WOF3* dissociation to WF3* + O* at the (110) surface of tungsten by rev-vdW-DF2 (remark: the barrier may be too low, as DFT didn't follow the whole path) => length of the breaking W-O bond in the transition state 2.79 Å, transition-state imaginary-mode wavenumber with immobile slab atoms, sign dropped 26 cm^-1, net atomic Bader charges summed over the adsorbate in the transition state -1.63 e, ZPVE correction to the forward barrier height -0.02 eV